DFT results

We ran r2SCAN+U+rVV10 on the (211) surface of Ba2Cu2O5 (Pna21) (remark: may be polar) and found that its surface energy is 0.9 J/m².

We ran HSE06 on triclinic (CH₇N₄)(N₂SO₂F₅) (#2) and found that its calculated least direct gap is 5.12 eV.